First-principles data

formula; symmetry; system; method; average Si–O bond length over 4 bonds to the defect Si [Å]; net integrated spin magnetization [μB]
HfZrO4; Pc; Si dopant on a Hf site neighboring an Al dopant on a Hf site, polar o-phase, Hf/Zr on alternating (001) planes, q = -1, defect point group C1; r²SCAN; 1.658; 0